DFT results

ordered Sc0.8Al0.2N (R-3m, rhombohedral) by r²SCAN => hole mass (harmonic mean over directions) 0.403 m_e
YSc2In2N5 (Cmcm) by r²SCAN => hole mass (harmonic mean over directions) 0.585 m_e, energy relative to the I4mm order 2.993 meV/atom